formula & space group & case & theory & change of the net moment by a vacancy [μB] \\
\hline
Ca$_{2}$PtRhO$_{6}$ & P2$_{1}$/c & neutral vacant O site (VO) & r²SCAN & 0.04 \\
wolframite-type MgWO4 & P2/c & neutral W vacancy & r²SCAN & 0.00 \\
CsBiMgSe3 & Cmcm & neutral Se vacancy & r²SCAN+rVV10 & 0.00 \\
Ag2HgSnTe4 & I-42m, #121 & neutral Sn monovacancy (VSn) & r²SCAN+rVV10 & 0.00 \\